Calculated properties

crystal	method	remark	activation energy relative to the separately adsorbed reactants [eV]
the reaction Al(CH3)* + H* → Al* + CH4* on Ru(10-11)	optB88-vdW//rev-vdW-DF2	the same calculation in rev-vdW-DF2 missed its lab check; a lower path, on which other bonds change too, may exist	1.75
surface reaction MoHO2F(ads) + H(ads) → MoO2F(ads) + H2(ads) on Mo(110)	rev-vdW-DF2	this method missed its lab check; only an estimate, as no saddle converged	1.61